First-principles data

At the DFT-PBEsol level, Cs4Cl3F (Pm-3m, #221) (remark: doubtful: the cell and its end members may not have kept one structure) shows an energy of mixing from CsF and CsCl in the Fm-3m structure of 56.26 meV/atom.
According to DFT-PBEsol, Cs4ClF3 (Pm-3m) (remark: doubtful: the cell and its end members may not have kept one structure) has an energy of mixing from CsF and CsCl in the Fm-3m structure of 84.71 meV/atom.